Simulation summary

Within r2SCAN+rVV10, the reaction O-H* + AlMe2(OiPr) → O-AlMe2* + iPrOH (AlMe2(OiPr) = isopropoxodimethylaluminium) at a full inhibitor layer of (dimethylamino)trimethylsilane (bound by SiMe3(NMe2) + H* → SiC3H9* + C2H7N; 2.7 per nm²) on a-Al2O3 with an OH site density of 7.2 sites/nm² (1.11 nm² supercell) (remark: not checked against measurements; one patch of a glass that a learned potential made; the slab has a lower form; the top may be a constrained point on the way into the layer) is found to have an energy of the transition state with respect to the separated reactants of -0.36 eV and an E_TS(inhibited) − E_TS(uninhibited), each at its best site of 2.05 eV.

Au3Cd (Pm-3m) was studied in r2SCAN + Boltzmann transport with electron-phonon scattering (remark: this method missed its lab check), where its ρ_ph(295 K) equals 6.21 μΩ cm and its electron mean free path at 295 K, ρλ/ρ_ph equals 14.2 nm.

Within RPBE//rev-vdW-DF2, the O-transfer step from adsorbed POF3 to the Mo(110) surface, POF3* → PF3* + O* (remark: not checked against measurements) is found to have a reaction energy E_rxn, non-interacting separate adsorbates of -1.40 eV.

the reaction Cu(acac)2* → Cu(acac)* + acac* on Al-terminated θ-CuAl2(001) precovered with 21.9 Cu per nm² (1.83 nm² cell, acac: acetylacetonate) was studied in harmonic transition-state theory on rev-vdW-DF2 (remark: this method missed its lab check on clean surfaces' barriers; the barrier may be far too high, as the path may not begin at the reactant's lowest pose; the surface itself rearranges; counts from the reactant's rearranged layer; the layer is metastable; may be too fast, as any rise to the separated fragments isn't counted), where its log10 of the reaction probability per gas-surface collision at 300 °C equals 0.0.

The reaction SiH(NMe2)3 → Si(NMe2)3* + H* (SiH(NMe2)3 = tris(dimethylamino)silane) at a full inhibitor layer of (dimethylamino)trimethylsilane (bound by SiMe3(NMe2) → SiC5H14N* + ½ H2; 1.9 per nm²), less one molecule per cell, on bare Ru(0001) (1.57 nm² cell, gas at 10 Pa) was studied in transition-state theory on r2SCAN+rVV10 (remark: not checked against measurements; with estimated vibrations), where its log10 of the probability of reaction per gas-surface collision at 250 °C equals 0.0.

Within CCSD(T)//PBE0-D3(BJ), the gas-phase reaction BMe3(NHMe2) → BMe3 + HNMe2 is found to have a reaction enthalpy for bond cleavage at 298 K of 85.5 kJ mol⁻¹.

In experiments on Be (hcp, P63/mmc), the work function is 4.98 eV. Within r2SCAN, the beryllium(11-20) surface (P63/mmc) (slab t = 15.8 Å, (1×1) relaxed, layer spacing at cut d = 1.13 Å) is found to have a work function of 3.92 eV.

Within rev-vdW-DF2, adsorbed HCl on bare Re(0001) (molecularly adsorbed at 0.95 per nm²) (remark: the same calculation in r2SCAN+rVV10 missed its lab check; at best metastable, as a reacted form is lower in r2SCAN+rVV10) is found to have an E_ads (negative for stable adsorption) of -0.32 eV.

Within HSE06 on r2SCAN geometries, an O atom (bonded to 1 In, 1 Ga and 1 Zn; 3.68 Å from the defect) at an O vacancy (charge 0; the missing O was bonded to 1 In, 1 Ga and 1 Zn; nearest metals In at 1.7 Å, Zn at 2.0 Å, Ga at 2.1 Å, Zn at 2.8 Å and Ga at 3.1 Å) in amorphous phase of InGaZnO4 (3 K/ps quench) (remark: such values missed their lab check; a learned potential made the glass; it may ionize in a larger cell) is found to have a ¹⁷O quadrupole coupling C_Q (eQV_zz/h) of 3.37 MHz.

Within vdW-DF2, adsorbed HCHO on bare W(110) (molecularly adsorbed at 0.88 per nm²) (remark: the same calculation in r2SCAN+rVV10 missed its lab check) is found to have an E_ads (negative for stable adsorption) of -1.70 eV.

W on Al's site in Ni2Al3 (P-3m1) (the 2d Al site) was studied in r2SCAN, where its relaxation volume in a 180-site supercell equals 3.1 Å^3, its nearest defect atom–Ni distance equals 2.41 Å and its Bader charge of the W defect atom equals 0.26 e.

Within PBE0-D3(BJ)//ωB97X-D3(BJ), the loss of NH2 from HfCl3(NH2) to give HfCl3 in the gas phase (remark: not checked against measurements) is found to have a bond cleavage energy at 0 K of 4.54 eV.

Within PBEsol on r2SCAN geometries, the stacking fault in the (001) plane of titanium disilicide (Fddd) (shift vector 1/4[110], axes chosen so that b is shortest, a intermediate and c longest) (remark: the same calculation in r2SCAN missed its lab check) is found to have a fault energy per unit area of 183 mJ/m².

Within r2SCAN, an In atom (bonded to 7 O; to 6 O without the defect; 3.61 Å from the defect) at interstitial H (charge +1; as a hydroxyl; nearest metals In at 2.6 Å, In at 2.7 Å, In at 2.8 Å, Ga at 3.0 Å and In at 3.2 Å) in a-InGaZnO (In:Ga:Zn = 10:1:1) (remark: such values missed their lab check, which had only other elements; a learned potential made the glass) is found to have a ¹¹⁵In quadrupole coupling C_Q (eQV_zz/h) of 148 MHz and an asymmetry parameter η of the electric field gradient tensor of 0.88.

the CO adsorbate on the Co/Si-terminated CoSi2(110) facet was studied in r2SCAN+rVV10//rev-vdW-DF2 (remark: the same calculation in rev-vdW-DF2 missed its lab check), where its adsorption energy (negative values indicate binding) equals -1.85 eV and its ΔE_f (vs. CH4(g), H2O(g), H2(g)) equals 1.22 eV.

silicon–bromine bond cleavage in SiH3-Br by HF under aqueous conditions (plus 3 explicit H2O, etchant conc. 1 M, proceeding associatively) was studied in ωB97M-V/SMD//B3LYP-D4 (remark: this method missed its lab check), where its ΔE_elec of the reactant complex vs. separated reactants equals -16.7 kJ mol⁻¹, its electronic energy of the first saddle point (Si–F bond making with 2 H transfers) relative to the separated-reactant asymptote equals -15.6 kJ mol⁻¹, its E_el(adduct intermediate) − E_el(separated reactants) equals -52.5 kJ mol⁻¹ and its E_elec(PC) rel. to isolated reactants equals -74.3 kJ mol⁻¹.